[DFT-r2SCAN] HfTi2 (space group C2/m), +1.2% uniaxial strain along [001]: mean atomic volume = 19 Å³/atom
[EAM (force field)] CoAg (space group #65): mean atomic volume = 14 Å³/atom
[DFT-PBE] PbCdSSe (space group #186), under uniaxial strain of -1.5% in the [0001] direction: mean atomic volume = 29 Å³/atom
[MACE-MPA-0 (machine-learned potential)] Pb₂SnHfO₆ (space group #123): mean atomic volume = 14 Å³/atom